monoclinic HfO2 (P21/c), Ba on Hf's site next to interstitial Cu, charge +1, spin 1, about C1 symmetry, nucleus: O with 2 Hf at 2.01 to 2.05 Å, 1 O at 2.04 Å and 1 Ba at 2.44 Å, 3.82 Å from the atom with the most spin by HSE06 -> atomic p spin population ρp (PAW sphere) 0.389 electrons
hexagonal La2O3 (P-3m1), Al on La's site next to N on O's site, charge 0, spin 1/2, on the O site with 6 La at a mean 2.73 Å, about Cs symmetry, nucleus: O with 1 Al at 1.80 Å and 3 La at 2.55 to 2.66 Å, 3.2 Å from the atom with the most spin, mean of 2 alike by HSE06 (remark: this charge is never the stable one) -> atomic p spin population ρp (PAW sphere) 0.014 electrons
HfSiO4 (I41/amd), Cu on Hf's site, charge +1, spin 2, about C1 symmetry, nucleus: O with 1 Si at 1.62 Å, 1 Cu at 2.06 Å and 1 Hf at 2.17 Å, 2.06 Å from the atom with the most spin by HSE06 (remark: a lower, rearranged state exists) -> atomic p spin population ρp (PAW sphere) 0.150 electrons
B1 MgO, N-B pair (N_O–B_Mg), charge -1, spin 1/2, about Cs symmetry, nucleus: N with 1 B at 1.42 Å and 5 Mg at 2.09 to 2.21 Å, part of the defect, 1.42 Å from the atom with the most spin by HSE06 (remark: this charge is never the stable one) -> atomic p spin population ρp (PAW sphere) 0.025 electrons